HSE06 predicts that P on Si's site with added H near the interface of SiO2 on Si0.75Ge0.25(001) strained to Si (3.5 Å into the Si0.75Ge0.25 from interface 1) (remark: one site in one model; a metastable level; the passivant doesn't stay bonded at the defect; this method missed its lab check) has a transition level above valence band of Si0.75Ge0.25 (+2/+1) of 0.24 eV.